Calculated properties

| formula | symmetry | case | method | remark | result |
|---|---|---|---|---|---|
| cubic cobalt aluminide (CoAl) | Pm3̄m, cubic | randomly placed Al atoms on Co sites, 11.8 per 100 lattice sites, or 24% of the Co sites, begun with parallel moments, atoms at rest, averaged over directions, two spin channels in parallel | r2SCAN + Kubo-Greenwood on PBEsol geometries | spin mixing could raise it; functionals differ widely on it; this functional tends to overestimate metals' moments | ρ_res 58.8 μΩ·cm; concentration-normalised residual resistivity of the defects 5.0 μΩ cm per % of sites |
| cubic nickel monoaluminide (NiAl) | Pm3̄m, cubic | randomly placed Re atoms on Ni sites, 11.8 per 100 lattice sites, or 24% of the Ni sites, atoms at rest, averaged over directions | r2SCAN + Kubo-Greenwood on PBEsol geometries | - | ρ_res 84.2 μΩ·cm; concentration-normalised residual resistivity of the defects 7.1 μΩ cm per % of sites |
| amorphous phase of Ru₂₄Mo₃₆N₄₀ | - | melt-quenched, atoms at rest | PBEsol + Kubo-Greenwood | the same calculation in r2SCAN missed its lab check on glasses; a learned potential made the glass | residual dc resistivity 191 μΩ·cm |
| orthorhombic scandium monosilicide (ScSi) | Cmcm, orthorhombic | antisite disorder, long-range order parameter 0.75, where 1 is ordered and 0 random, atoms at rest, averaged over directions | PBEsol + Kubo-Greenwood | not checked against measurements; the lattice partly rebuilt itself on relaxing; a cell changed shape, which a film might not allow; not fully relaxed | ρ_res 193 μΩ·cm |
| amorphous phase of W₆₀Si₁₅C₂₅ | - | melt-quenched, atoms at rest | r2SCAN + Kubo-Greenwood on PBEsol geometries | this method missed its lab check on glasses; a learned potential made the glass | residual dc resistivity 166 μΩ·cm |
| amorphous phase of PtAl₂ | - | melt-quenched, atoms at rest | PBEsol + Kubo-Greenwood | the same calculation in r2SCAN missed its lab check on glasses; a learned potential made the glass | residual dc resistivity 152 μΩ·cm |
| amorphous W72N18O10 | - | melt-quenched, atoms at rest | r2SCAN + Kubo-Greenwood on PBEsol geometries | this method missed its lab check on glasses; a learned potential made the glass | residual dc resistivity 182 μΩ·cm |
| cubic zirconium nitride (ZrN) | Fm3̄m, cubic | randomly placed B atoms on N sites, 12.0 per 100 lattice sites, or 24% of the N sites, atoms at rest, averaged over directions | LDA + Kubo-Greenwood on PBEsol geometries | - | ρ_res 32.9 μΩ·cm; concentration-normalised residual resistivity of the defects 2.7 μΩ cm per % of sites |
| orthorhombic titanium disilicide (TiSi₂) | Fddd, orthorhombic | randomly placed Re atoms on Ti sites, 2.9 per 100 lattice sites, or 9% of the Ti sites, atoms at rest, averaged over directions | LDA + Kubo-Greenwood on PBEsol geometries | the extrapolation to zero broadening is over 20% unsure | ρ_res 41.6 μΩ·cm; concentration-normalised residual resistivity of the defects 15 μΩ cm per % of sites |
| cubic iridium (Ir) | Fm3̄m, cubic | randomly placed V atoms on Ir sites, 2.9 per 100 lattice sites, atoms at rest, averaged over directions | PBEsol + Kubo-Greenwood | spin-orbit coupling, which is left out, would probably raise it | ρ_res 6.4 μΩ·cm; concentration-normalised residual resistivity of the defects 2.2 μΩ cm per % of sites |
| cubic ruthenium aluminide (RuAl) | Pm3̄m, cubic | randomly placed Sn atoms on Al sites, 25.0 per 100 lattice sites, or 50% of the Al sites, atoms at rest, averaged over directions | LDA + Kubo-Greenwood on PBEsol geometries | the extrapolation to zero broadening is over 20% unsure | ρ_res 4.9 μΩ·cm; concentration-normalised residual resistivity of the defects 0.20 μΩ cm per % of sites |
| cubic tantalum (Ta) | Im3̄m, cubic | randomly placed Hf atoms on Ta sites, 12.0 per 100 lattice sites, atoms at rest, averaged over directions | PBEsol + Kubo-Greenwood | - | ρ_res 11.1 μΩ·cm; concentration-normalised residual resistivity of the defects 0.92 μΩ cm per % of sites |
| amorphous phase of W₇₂B₁₈N₁₀ | - | melt-quenched, atoms at rest | r2SCAN + Kubo-Greenwood on PBEsol geometries | this method missed its lab check on glasses; a learned potential made the glass | residual dc resistivity 163 μΩ·cm |
| tetragonal copper dialuminide (CuAl₂) | I4/mcm, tetragonal | randomly placed Re atoms on Cu sites, 2.9 per 100 lattice sites, or 9% of the Cu sites, atoms at rest, averaged over directions | r2SCAN + Kubo-Greenwood on PBEsol geometries | - | ρ_res 35.3 μΩ·cm; concentration-normalised residual resistivity of the defects 12 μΩ cm per % of sites |
| amorphous phase of W₅₄B₃₆N₁₀ | - | melt-quenched, atoms at rest | r2SCAN + Kubo-Greenwood on PBEsol geometries | this method missed its lab check on glasses; some light atoms bonded to each other; a learned potential made the glass | residual dc resistivity 178 μΩ·cm |
| Ru | P63/mmc | randomly placed Sn atoms on Ru sites, 3.1 per 100 lattice sites, atoms at rest, averaged over directions | r2SCAN + Kubo-Greenwood on PBEsol geometries | - | ρ_res 24.4 μΩ·cm; concentration-normalised residual resistivity of the defects 7.8 μΩ cm per % of sites |
| orthorhombic rhodium silicide (RhSi) | Pnma, orthorhombic | randomly placed N atoms on Rh sites, 6.0 per 100 lattice sites, or 12% of the Rh sites, atoms at rest, averaged over directions | PBEsol + Kubo-Greenwood | the true value may be far higher, owing to localization; the host has few or slow carriers, so it may be off severalfold; many defects may have changed form on relaxing | ρ_res 291 μΩ·cm; concentration-normalised residual resistivity of the defects 48 μΩ cm per % of sites |
| cubic rhodium (Rh) | Fm3̄m, cubic | randomly placed As atoms on Rh sites, 2.9 per 100 lattice sites, atoms at rest, averaged over directions | r2SCAN + Kubo-Greenwood on PBEsol geometries | - | ρ_res 11.2 μΩ·cm; concentration-normalised residual resistivity of the defects 3.9 μΩ cm per % of sites |
| amorphous phase of Ru₃₅Mo₆₅ | - | melt-quenched, atoms at rest | PBEsol + Kubo-Greenwood | the same calculation in r2SCAN missed its lab check on glasses; not fully relaxed; a learned potential made the glass | residual dc resistivity 99.9 μΩ·cm |
| cubic scandium trialuminide (Al₃Sc) | Pm3̄m, cubic | randomly placed Hf atoms on Sc sites, 2.9 per 100 lattice sites, or 12% of the Sc sites, atoms at rest, averaged over directions | r2SCAN + Kubo-Greenwood on PBEsol geometries | over 15% unsure, as the sampled cells differ; the extrapolation to zero broadening is over 20% unsure | ρ_res 3.5 μΩ·cm; concentration-normalised residual resistivity of the defects 1.2 μΩ cm per % of sites |
| cubic copper (Cu) | Fm3̄m, cubic | randomly placed Zr atoms on Cu sites, 2.9 per 100 lattice sites, atoms at rest, averaged over directions | r2SCAN + Kubo-Greenwood on PBEsol geometries | - | ρ_res 29.8 μΩ·cm; concentration-normalised residual resistivity of the defects 10 μΩ cm per % of sites |
| tetragonal molybdenum disilicide (MoSi₂) | I4/mmm, tetragonal | antisite disorder, long-range order parameter 0.76, where 1 is ordered and 0 random, begun with parallel moments, atoms at rest, averaged over directions, two spin channels in parallel | LDA + Kubo-Greenwood on PBEsol geometries | not checked against measurements; the true value may be far higher, owing to localization; the host has few or slow carriers, so it may be off severalfold; run without spin, though such a defect may be magnetic; relaxed without spin | ρ_res 395 μΩ·cm |